Calculated properties

* NbPtS2Se2 (Pm, No. 6), freestanding sheet, 1 ML: HSE06+D3(BJ) (remark: doubtful) work function φ 5.1 eV
* Tl2TiCl2Br4 (C2/m, No. 12), (110)-oriented surface, 11.5 Å thick layer: vdW-DF2 (remark: doubtful: it includes the strain energy of another functional's geometry) surface formation energy 0.1 J/m²
* Sc5GeS5 (C2/m, No. 12): DFT-PBEsol average volume per atom 19 Å³ per atom
* SrPdGa2 (R-3m, No. 166), (11-20)-oriented surface, 6.5 Å thick layer: DFT (LDA) work function φ 3.5 eV
* calcium silicon nitride (I-42d, No. 122): MS1 (remark: doubtful: it includes the strain energy of another functional's geometry) ΔE_f -1.2 eV atom⁻¹
* Ti2Ru5Al3 (P2/m, No. 10): PET-OMat-S (machine-learned potential) average volume per atom 14 Å³ per atom
* Sr2Zn5Sn3 (Cmm2, No. 35): HISS electronic DOS in a window of about ±0.4 eV centered on the Fermi energy 0.211 states/eV per atom
* W2Mo3S6Se4 (Cm, No. 8): optB88-vdW (remark: doubtful) conduction-band effective mass 0.69 m0